Calculated properties

We ran DD-r²SCAN on the (F_{O}–Sr_{Hf}) defect complex in monoclinic hafnium oxide (in its lowest form at each charge) (remark: not checked against measurements) and found that its relaxation volume at charge -1, Fermi level at the top of the valence band is 13.7 Å3, its relaxation volume (charge state -1, electron reservoir at the CBM) is 12.4 Å3, its gradient of formation energy against tensile biaxial strain, (001) plane, charge -1, p-type limit (EF at VBM) is -253 meV/% and its strain derivative of the defect formation energy under uniaxial tension along [100], charge state -1, Fermi level at the VBM is -130 meV/%.
When a pair made of a silicon-on-carbon antisite and a vanadium substitutional on silicon in 4H-silicon carbide (in its lowest form at each charge) is calculated with HSE06 hybrid DFT (remark: not checked against measurements), the relaxation volume at charge -1, Fermi level at the top of the valence band is 18.2 Å3, the relaxation volume (charge state -1, electron reservoir at the CBM) is 17.8 Å3, the gradient of formation energy against tensile biaxial strain, (001) plane, charge -1, p-type limit (EF at VBM) is -551 meV/% and the strain derivative of the defect formation energy under uniaxial tension along [100], charge state -1, Fermi level at the VBM is -218 meV/%.
We ran r2SCAN meta-GGA on the (Si_{Al}–Zn_{Al}) defect complex in α-alumina (R-3c) (in its lowest form at each charge) (remark: not checked against measurements) and found that its relaxation volume at charge +1, Fermi level at the top of the valence band is 1.7 Å3 and its relaxation volume (charge state +1, electron reservoir at the CBM) is 9.7 Å3.